compound & space group & system & functional & bond length F-Zr (the shortest at the defect) [Å] \\
\hline
HZO & Pc, no. 7 & substitutional fluorine impurity at the oxygen site, polar o-phase, alternating Hf/Zr (001) layers, q = 0, 3-coordinate O site, defect point group C1 & HSE06 at r²SCAN's lattice & 2.208 \\